{"compound": "Rb2Pt3Se2S2", "space_group": "Cmmm, #65", "system": "2 + 2 superlattice", "method": "optB88-vdW", "directionally averaged hole effective mass (harmonic mean) [m0]": 0.819}
{"compound": "Cu2C2N2SeS", "space_group": "Pm, #6", "system": "3 + 3 superlattice", "method": "DFT (PBEsol)", "directionally averaged hole effective mass (harmonic mean) [m0]": 0.569}
{"compound": "La2SeSF2", "space_group": "P21/m, #11", "system": "2 + 2 superlattice", "method": "DFT (r2SCAN)", "directionally averaged hole effective mass (harmonic mean) [m0]": 0.734}
{"compound": "MgGeSb2", "space_group": "I-42d, #122", "method": "DFT (PBEsol)", "remark": "doubtful: the gap is so narrow that the bands may be inverted", "directionally averaged hole effective mass (harmonic mean) [m0]": 0.067}